Within r²SCAN, YMgH6 (P4/mmm) is found to have a calculated density of 3.28 g/cm3, an E_coh of 2.68 eV/atom and a DOS at the Fermi level of 0.083 per eV per atom.
CsLuZn3Te5 (R3m) was studied in r²SCAN, where its calculated density equals 5.84 g/cm3, its energy above the convex hull of competing phases equals 37 meV atom⁻¹ and its E_coh equals 3.02 eV/atom.
Within r²SCAN, BaSrMn2P4 (Amm2) is found to have a calculated density of 4.17 g/cm3 and an E_coh of 3.95 eV/atom.
Within r²SCAN, Tl2Ra2O5 (Pbam) is found to have a calculated density of 9.51 g/cm3, an energy above the convex hull of competing phases of 31 meV atom⁻¹, an E_coh of 4.03 eV/atom and a DOS at the Fermi level of 0.06 per eV per atom.
RbNiI3 (P63/mmc) was studied in r2SCAN+rVV10, where its calculated density equals 5.05 g/cm3, its energy above the convex hull of competing phases equals 53 meV atom⁻¹ and its E_coh equals 2.85 eV/atom.
Within r2SCAN+U, Ca4Fe3TaO12 (P-1) is found to have a calculated density of 5.18 g/cm3 and an energy above the convex hull of competing phases of 8 meV atom⁻¹.
Within GGA-PBE, AgFeO2 (Pna21) is found to have a calculated density of 5.77 g/cm3 and an E_coh of 4.25 eV/atom. In the lab, AgFeO2 (delafossite, R-3m) shows a density of 6.39 g/cm³ (single crystal, Berman balance in toluene).
LiMnBO3 (P-6) was studied in r2SCAN+U, where its calculated density equals 3.31 g/cm3 and its energy above the convex hull of competing phases equals -23 meV atom⁻¹.
Ba2(CO3)(TeO3) (P-1) was studied in r²SCAN, where its calculated density equals 4.96 g/cm3, its energy above the convex hull of competing phases equals 13 meV atom⁻¹ and its E_coh equals 5.36 eV/atom.
Li2CrCl4 (Cmce) was studied in r2SCAN+U, where its calculated density equals 2.52 g/cm3.
Within r²SCAN, scheelite-type LuAsO4 is found to have a calculated density of 7.76 g/cm3, an energy above the convex hull of competing phases of 8 meV atom⁻¹ and an E_coh of 5.67 eV/atom.
Within r²SCAN, Ti4Se5 (P-1) is found to have a calculated density of 5.45 g/cm3, an energy above the convex hull of competing phases of 103 meV atom⁻¹ and an E_coh of 4.73 eV/atom.
Within r2SCAN+U, K2CoO3 (Cmcm) is found to have a calculated density of 2.85 g/cm3.
Within r2SCAN+rVV10, Rb2VRu3As4 (P42/mcm) is found to have a calculated density of 6.02 g/cm3, an energy above the convex hull of competing phases of 45 meV atom⁻¹, an E_coh of 4.35 eV/atom and a DOS at the Fermi level of 0.41 per eV per atom.
Within r2SCAN+rVV10, RbTl2SbF6 (P1) is found to have a calculated density of 6.24 g/cm3 and an E_coh of 3.76 eV/atom.
AgAsS2 (P21) was studied in GGA-PBE, where its calculated density equals 4.41 g/cm3, its energy above the convex hull of competing phases equals 44 meV atom⁻¹ and its E_coh equals 2.99 eV/atom. In experiments on AgAsS2 (smithite, C2/c), the density is 4.926 g/cm³ (calculated from measured cell, X-ray).
Cs2MgF4 (I4/mmm) was studied in r2SCAN+rVV10, where its calculated density equals 4.85 g/cm3, its energy above the convex hull of competing phases equals -4 meV atom⁻¹ and its E_coh equals 4.39 eV/atom.
Cu3O4 (C2/m) was studied in r2SCAN+rVV10, where its calculated density equals 6.15 g/cm3, its energy above the convex hull of competing phases equals 89 meV atom⁻¹ and its E_coh equals 4.02 eV/atom.
Li11Bi2I5 (R3m) was studied in r2SCAN+rVV10, where its calculated density equals 3.83 g/cm3, its energy above the convex hull of competing phases equals 30 meV atom⁻¹ and its E_coh equals 2.68 eV/atom.
MnInZrF9 (P3m1) was studied in r²SCAN, where its calculated density equals 3.40 g/cm3, its energy above the convex hull of competing phases equals 36 meV atom⁻¹ and its E_coh equals 4.91 eV/atom.
U5Si4 (C2/m) was studied in r²SCAN, where its calculated density equals 12.85 g/cm3, its E_coh equals 5.45 eV/atom and its DOS at the Fermi level equals 1.11 per eV per atom.
Within GGA-PBE, Ni2Ga3 (P-3m1) is found to have a calculated density of 7.66 g/cm3, an energy above the convex hull of competing phases of -31 meV atom⁻¹, an E_coh of 3.88 eV/atom and a DOS at the Fermi level of 0.29 per eV per atom.
U5O13 (Pbam) was studied in r2SCAN+U, where its calculated density equals 8.34 g/cm3. Measurements on U5O13 (orthorhombic) find a density of 8.38 g/cm³.
Within r²SCAN, SrAg2O4 (Cmmm) is found to have a calculated density of 5.59 g/cm3, an energy above the convex hull of competing phases of 126 meV atom⁻¹ and an E_coh of 3.68 eV/atom.